Computed values

Task: estimate the r²SCAN+SOC result for a (100) slab of LaIrRhSnP in #129 (4.1 Å thick layer).
Answer: calculated band gap 0.00 eV

Q: What does PBEsol give for the (100) surface of HfTi2N in Cmmm (4.6 Å film)?
A: The surface energy is 2.12 J/m2.

Task: estimate the vdW-DF2 result for Ga19Pb2N9P12 in #1 (closely spaced impurity pair) (remark: doubtful: it includes the strain energy of another functional's geometry).
Answer: interaction energy of the pair (negative for attraction) -2.341 eV

Task: estimate the LDA result for AuAlSeS in #8.
Answer: energy of formation -0.64 eV/atom

Q: What does r²SCAN give for FeCo2Pt in #123?
A: The lattice constant a is 3.660 Å and the lattice constant c is 3.717 Å.

Task: estimate the HISS result for a (100) slab of SrAg2Te2 in #139 (8.4 Å thick layer).
Answer: electron affinity 3.38 eV

Task: estimate the r²SCAN+D3(BJ) result for CuAg3Br2Cl6 in #8 (remark: doubtful: the cells may be in different spin or electronic states, so their differences needn't come from the stated change).
Answer: mean distance to the nearest neighbour 2.393 Å, mean distance from Ag to its 4 nearest neighbours 2.521 Å and mean distance from Cu to its 4 nearest neighbours 2.246 Å

Q: What does LDA give for a (110) slab of Cs2NaTiF6 in #225 (12.3 Å thick layer)?
A: The electron affinity is 2.23 eV.

Q: What does HSEsol give for a (010) slab of GeO2 (germanium dioxide) in #33 (14.3 Å thick layer)?
A: The electron affinity is 5.19 eV.

Task: estimate the HSE06 result for a (100) slab of YZrGe in #139 (8.2 Å thick layer).
Answer: calculated band gap 0.00 eV

Q: What does HSE06 give for neutral interstitial hydrogen (H_i) in Ag6TeO8 in #148 (simulation box of 30 atoms)?
A: The density of states within about 0.4 eV of the Fermi level is 0.241 states/eV per atom.

Task: estimate the PBEsol result for a (010) slab of CrCoP in #62 (3.5 Å thick layer).
Answer: density of states within about 0.2 eV of the Fermi level 1.128 states/eV per atom, spin polarisation near the Fermi level 27.05 % and largest spin moment on one atom 2.231 μB

Q: What does HSE06 give for Hf4ZrN4 in #87?
A: The density of states within about 0.4 eV of the Fermi level is 0.312 states/eV per atom.

Q: What does HSE12s give for a sheet of HfMoSn2Se8 in C2/m (2 layers) (remark: not the ground state; doubtful: this k-mesh is coarse for a metal)?
A: The work function is 6.22 eV.

Q: What does r²SCAN give for a neutral boron vacancy defect (Vac_B) in InGaB2N4 in #121 (32 atoms per supercell, pure elements as reference)?
A: The defect formation energy is 6.08 eV.

Q: What does r²SCAN give for a neutral hafnium vacancy defect (Vac_Hf) (site 1 of 5) in Hf12Al3Sn in #123 (simulation box of 32 atoms)?
A: The mean outward shift of the defect site's first shell of neighbours is -0.043 Å and the largest shift of a host atom is 0.106 Å.

Task: estimate the HSE06 result for trigonal GST-147.
Answer: calculated widest gap near the Fermi level 0.600 eV and calculated gap between filled and empty levels 0.600 eV
Measurements on GeSb4Te7 (amorphous) find an optical gap of 0.5 eV (film, optical transmission).

Q: What does PBEsol+DMFT give for CoSb2O3Br2 in P-1 (remark: not the ground state)?
A: The largest lasting moment of a d shell in the paramagnet is 2.866 μB and the largest instantaneous moment of a d shell is 2.891 μB.

Task: estimate the HSE06 result for a ruthenium-for-rhodium substitution (Ru_Rh) in La2RhAs2 in #194 (1 out of 6).
Answer: density of states within about 0.4 eV of the Fermi level 0.308 states/eV per atom

Task: estimate the r²SCAN+rVV10 result for a neutral iron vacancy defect (Vac_Fe) in Ca3FeN3 in #176 (28 atoms per supercell, pure elements as reference).
Answer: defect formation energy 4.06 eV

Task: estimate the HSE06 result for Pb substituting for Al (10-fold site) in LaMn4Al8 in C2/m (1 in 16) (remark: not the ground state).
Answer: substitution energy 1.21 eV

Task: estimate the PET-OMat-S (machine-learned potential) result for Ca2RhAl3 in #194.
Answer: energy of formation -0.57 eV/atom

Task: estimate the PET-OMAD-S (machine-learned potential) result for a platinum-for-niobium substitution (Pt_Nb) in Cr3Si-type Nb3Si (1 out of 24).
Answer: substitution energy -0.65 eV

Task: estimate the r²SCAN+SOC result for Mg3Hf2 in #166.
Answer: calculated band gap 0.00 eV

Q: What does r²SCAN+SOC give for Zr2MgTi5Ru4 in #107 (closely spaced impurity pair) (remark: doubtful: it includes the strain energy of another functional's geometry)?
A: The interaction energy of the pair (negative for attraction) is 0.318 eV.

Q: What does HSE06 give for the (110) surface of MgTiCuIn in P4mm (4.3 Å film)?
A: The calculated band gap is 0.00 eV.

Q: What does r²SCAN+D3(BJ) give for HfTiSSe2Te in #6?
A: The volume is 24.6 Å³/atom.

Task: estimate the HSE06 result for a (11-20) slab of CoNi3 in #187 (4.9 Å thick layer) (remark: doubtful: the cells may be in different spin or electronic states, so their differences needn't come from the stated change).
Answer: density of states within about 0.2 eV of the Fermi level 0.284 states/eV per atom, spin polarisation near the Fermi level 1.11 % and largest spin moment on one atom 2.177 μB

Task: estimate the LDA result for InAg8Te6 in P1 (far pair).
Answer: density of states within about 0.4 eV of the Fermi level 0.348 states/eV per atom

Q: What does HSE06 give for a neutral rhodium vacancy defect (Vac_Rh) (site 1 of 2) in Rh3PtTe8 in #12 (simulation box of 36 atoms)?
A: The density of states within about 0.4 eV of the Fermi level is 0.347 states/eV per atom.

Q: What does DD-r²SCANH give for a niobium-for-strontium substitution (Nb_Sr) in cubic perovskite strontium metasilicate (1 out of 7)?
A: The calculated widest gap near the Fermi level is 3.209 eV, the calculated gap between filled and empty levels is 2.294 eV, the net spin moment of the cell is 3 μB and the largest spin moment on one atom is 2.132 μB.

Task: estimate the HSE06 result for a (001) slab of NiTi2O5 in #63 (14.8 Å thick layer).
Answer: largest spin moment on one atom 1.733 μB